First-principles data

When a neutral missing lithium atom (V_{Li}) in LiF (32-atom cell) is calculated with PBEsol+D3, the net spin moment of the cell is 0.996 μB and the largest spin moment on one atom is 0.099 μB.
We ran v2-sregTM on a hydrogen dopant on an oxygen site (H_{O}) (site 3 of 3) in β-SeO2 (1 in 16) and found that its net spin moment of the cell is 1.004 μB and its largest spin moment on one atom is 0.331 μB.
We ran DFT (r2SCAN) on a neutral Be vacancy (site 2 of 3) in Be3Zn4Te7 (R3m) (42-atom cell) (remark: doubtful: the moment doesn't fit the electron count, so bands are partly filled on this k-mesh) and found that its net spin moment of the cell is 0.875 μB and its largest spin moment on one atom is 0.119 μB.
We ran DFT (PBEsol) on an arsenic dopant on a tellurium site (As_{Te}) (6-fold site) in Rb2SnTe5 (Fmmm, orthorhombic) (1 in 20) and found that its net spin moment of the cell is 1 μB and its largest spin moment on one atom is 0.285 μB.
When a neutral missing antimony atom (V_{Sb}) (site 2 of 3) in B6P2AsSb3 (P3m1, trigonal) (48-atom cell) is calculated with DFT (PBEsol) (remark: doubtful: the moment doesn't fit the electron count, so bands are partly filled on this k-mesh), the net spin moment of the cell is 0.677 μB and the largest spin moment on one atom is 0.169 μB.
We ran r²SCAN+D3(BJ)-ATM on Ta substituting for Se in CuSeO4 (C2/c) (1 in 6) and found that its net spin moment of the cell is 5 μB and its largest spin moment on one atom is 0.694 μB.
When a zirconium dopant on a niobium site (Zr_{Nb}) (4-fold site) in NaNb3O8 (Pmmn, orthorhombic) (1 in 12) is calculated with r²SCAN+D3(BJ), the net spin moment of the cell is 1 μB and the largest spin moment on one atom is 0.394 μB.
When an antimony dopant on a tellurium site (Sb_{Te}) in Rb2Cu2TiTe4 (C222, orthorhombic) (1 in 16) is calculated with DFT (r2SCAN), the net spin moment of the cell is 1 μB and the largest spin moment on one atom is 0.210 μB.
We ran vdW-DF2 on a bromine dopant on a sulfur site (Br_{S}) (5-fold site) in Y2OS2 (P21/c, monoclinic) (1 in 16) (remark: doubtful: the moment doesn't fit the electron count, so bands are partly filled on this k-mesh) and found that its net spin moment of the cell is 0.849 μB and its largest spin moment on one atom is 0.086 μB.
We ran PBEsol+SOC on a germanium dopant on an oxygen site (Ge_{O}) (site 7 of 9) in Ba2V3O9 (P21, monoclinic) (1 in 18) and found that its net spin moment of the cell is 2 μB, its largest spin moment on one atom is 1.499 μB and its largest orbital moment on one atom, in size is 0.036 μB.
We ran r²SCAN+D3(BJ)-ATM on Si substituting for P (site 2 of 2) in Al3P2As (P21) (1 in 16) (remark: doubtful) and found that its net spin moment of the cell is 0.250 μB and its largest spin moment on one atom is 0.059 μB.
We ran HLE17 on Al substituting for Si in CuSiO3 (Pmma) (12.5% Al) (remark: not the ground state) and found that its net spin moment of the cell is 7.003 μB and its largest spin moment on one atom is 0.598 μB.
We ran hybrid DFT (HSE06) on AlFe9Si6 (P1) (middle pair) (remark: doubtful: the cells may differ in a second way, such as a distortion that only some of them made, so their differences needn't come from the stated change) and found that its net spin moment of the cell is 36.1 μB.
When Si substituting for B in BaBOF3 (P21/c) (1 in 8) is calculated with DFT (r2SCAN) (remark: doubtful: the cell isn't fully relaxed), the net spin moment of the cell is 1 μB and the largest spin moment on one atom is 0.119 μB.
We ran mBEEF on a bromine dopant on an oxygen site (Br_{O}) (site 1 of 2) in Rh2O3(II)-type Al2O3 (1 in 24) and found that its net spin moment of the cell is 0.999 μB and its largest spin moment on one atom is 0.098 μB.
We ran BEEF-vdW on a mercury dopant on a silver site (Hg_{Ag}) in AgC4N3 (Ima2, orthorhombic) (1 in 4) (remark: doubtful: it relaxed to a cell whose proportions differ from the given one's by over 8%) and found that its net spin moment of the cell is 0.946 μB and its largest spin moment on one atom is 0.328 μB.
When a neutral missing lanthanum atom (V_{La}) (site 2 of 3) in La3YO6 (P-6m2, hexagonal) (30-atom cell) is calculated with DFT (PBEsol) (remark: doubtful: the moment doesn't fit the electron count, so bands are partly filled on this k-mesh), the net spin moment of the cell is 2.458 μB and the largest spin moment on one atom is 0.203 μB.
When an aluminum dopant on a tin site (Al_{Sn}) (site 2 of 2) in SrCa3Sn4O12 (Pm, monoclinic) (1 in 8) is calculated with vdW-DF2, the net spin moment of the cell is 1 μB and the largest spin moment on one atom is 0.306 μB.
We ran r²SCAN+rVV10 on V substituting for Ga (site 2 of 2) in gamma-GaSe (R3m) (25% V) (remark: doubtful: the moment doesn't fit the electron count, so bands are partly filled on this k-mesh) and found that its net spin moment of the cell is 2.49 μB and its largest spin moment on one atom is 2.211 μB.
We ran BEEF-vdW on a titanium dopant on a calcium site (Ti_{Ca}) in brownmillerite Ca2Al2O5 (1 in 8) and found that its net spin moment of the cell is 2.001 μB and its largest spin moment on one atom is 1.598 μB.
When Co substituting for Cu in Ag2CuVTe4 (P-42m) (1 in 4) is calculated with DFT (r2SCAN), the net spin moment of the cell is 2 μB and the largest spin moment on one atom is 2.006 μB.
When V substituting for Ge in orthorhombic CuGeO3 (Pmma) (1 in 8) is calculated with rVV10 (remark: not the ground state), the net spin moment of the cell is 7 μB and the largest spin moment on one atom is 0.619 μB.
We ran hybrid DFT (HSE06) on a mercury dopant on a silver site (Hg_{Ag}) (3-fold site) in Ca2RuAg3O6 (C2/m, monoclinic) (1 in 9) (remark: not the ground state) and found that its net spin moment of the cell is 8 μB and its largest spin moment on one atom is 2.171 μB.
When Ti substituting for V in Mg2VO4 (Fd-3m) (1 in 4) is calculated with hybrid DFT (HSE06), the net spin moment of the cell is 3 μB and the largest spin moment on one atom is 0.814 μB.